Calculated properties

| crystal | symmetry | case | functional | remark | result |
|---|---|---|---|---|---|
| KMgBi | P4/nmm, #129 | under 8 GPa | PET-MAD-S 1.6 (machine-learned potential) | - | lowest optical phonon at the zone centre (negative if imaginary) 65.98 cm⁻¹ |
| NbIrSn | F-43m | -1.6% biaxial strain in the (001) plane | HSE06 | - | calculated smallest direct gap 1.673 eV |
| Si2CN4 | Aea2 | +1.5% shear strain between [001] and [100] | r2SCAN | - | energy relative to the unstrained cell 0.823 meV/atom; shear stress 1.332 GPa |
| YScAl2O6 | R-3, #148 | - | PBEsol | - | static dielectric constant 15.7 |
| NbPd4 | I4/m | - | HSE06 | - | elastic constant C33 262.8 GPa; elastic constant C44 102.5 GPa; Poisson's ratio (Hill average) 0.347; longitudinal speed of sound in a polycrystal 5.082 km/s; transverse speed of sound in a polycrystal 2.457 km/s; elastic Debye temperature 332.3 K |
| TiS2 | P42/mnm, #136 | - | GFN1-xTB (tight binding) | doubtful: it relaxed to a cell whose proportions differ from the given one's by over 8% | lowest optical phonon at the zone centre (negative if imaginary) 34.21 cm⁻¹ |
| Mg2Hg2SeTe3 | P-4m2, #115 | - | PBEsol | - | calculated band gap 0.49 eV |
| Ti2PtPd3 | Pmm2 | - | PBEsol | without LO-TO splitting | highest zone-center phonon 239 cm⁻¹ |
| NaHgSbS4 | I-4, #82 | - | HSE12s | - | lowest optical phonon at the zone centre (negative if imaginary) 39.75 cm⁻¹ |
| Sr2Ca2IBr7 | Cm, #8 | - | HSE06+D3 | - | calculated band gap 5.33 eV |
| InAl5P6 | P3m1, #156 | - | MGGAC | - | hole mass (harmonic mean over directions) 0.459 m_e |
| NiPbF6 | R-3, #148 | - | r2SCAN | - | largest spin moment on one atom 1.745 μB |
| YLuAl6 | P-6m2, #187 | - | HSE06 | doubtful: it includes the strain energy of another functional's geometry | formation energy -0.46 eV per atom |
| MnCo5Pt2 | I4/mmm | - | PBEsol+SOC | - | density of states within about 0.2 eV of the Fermi level 1.239 states/eV per atom; largest spin moment on one atom 3.094 μB; largest orbital moment on one atom, in size 0.086 μB |
| Ti4MoS5Se5 | P3m1, #156 | - | r2SCAN+rVV10 | - | density of states within about 0.4 eV of the Fermi level 0.343 states/eV per atom |
| Cu4ZrTe4 | I-42m, #121 | - | r2SCAN+SOC | - | hole mass (harmonic mean over directions) 0.627 m_e |
| η-Mn3N2 | - | (001) biaxial strain, ε = +1.5% | TM | - | magnetic moment 0.00 μB per atom |
| Mg2Cd3ZnO6 | C2, #5 | - | PBEsol | - | volume 16.9 Å³ per atom |
| LiBaAgVSe4 | I-4, #82 | - | MGGAC | - | magnetic moment 0.13 μB per atom |
| K2NaLiTeSe | I212121 | - | optB88-vdW | doubtful: the cell isn't fully relaxed | hole mass (harmonic mean over directions) 0.702 m_e |
| YTlSSe | P-6m2 | - | r2SCAN | - | lattice constant a 4.083 Å; lattice constant c 15.31 Å; density 6.077 g/cm³; mean distance to the nearest neighbour 2.922 Å; shortest distance from Tl to its first shell of neighbours 3.262 Å; longest distance from Tl to its first shell of neighbours 3.307 Å |
| ZrTi2ZnIn2 | I4/mmm, #139 | - | HSE06 | - | volume 18.8 Å³ per atom |
| CaNi2Ga | P63/mmc, #194 | - | r2SCAN | - | phonon-limited resistivity at 300 K 13.5 μΩ cm |
| CoNiCuIn | Pmmm, #47 | - | HSE06 | doubtful: the cell and its end members may not have kept one structure | energy of mixing from Ni2CuIn and Co2CuIn in the P4/mmm structure -15.11 meV/atom |
| NbMo2Si6 | C222 | - | PBEsol | - | density of states within about 0.2 eV of the Fermi level 0.281 states/eV per atom; shear modulus (Hill average) 160.1 GPa; Young's modulus (Hill average) 382.6 GPa; Poisson's ratio (Hill average) 0.195; longitudinal speed of sound in a polycrystal 8.284 km/s; transverse speed of sound in a polycrystal 5.101 km/s |
| ZrHfN2 | R-3m, #166 | - | HSE06 | - | calculated band gap 0.00 eV |
| TaIr2Cu | I4/mmm, #139 | (001) biaxial strain, ε = +1.6% | PBEsol | - | density of states within about 0.2 eV of the Fermi level 0.511 states/eV per atom; mean Fermi velocity 5.294 10⁵ m/s; energy relative to the unstrained cell 4.846 meV/atom; mean in-plane stress, positive in tension 3.370 GPa |
| MgPdCuGe | F-43m, #216 | - | HSE06 | - | density of states within about 0.2 eV of the Fermi level 0.222 states/eV per atom; mean Fermi velocity 11.65 10⁵ m/s |
| KB3S5 | P1, #1 | - | BEEF-vdW | - | elastic Debye temperature 280.1 K |
| CsClF6 | R-3, #148 | (0001) biaxial strain, ε = -1.6% | r2SCAN | - | lattice constant a 7.654 Å; lattice constant c 7.928 Å; density 3.497 g/cm³; mean distance to the nearest neighbour 1.955 Å; shortest distance from Cl to its first shell of neighbours 1.795 Å; longest distance from Cl to its first shell of neighbours 1.795 Å |
| ZrN | P-62m, #189 | (0001) biaxial strain, ε = -1.2% | r2SCAN | - | strain normal to the (0001) plane 0.683 % |
| MgLu2Al7 | P-4m2, #115 | - | PET-OMat-S (machine-learned potential) | - | formation energy -0.16 eV per atom |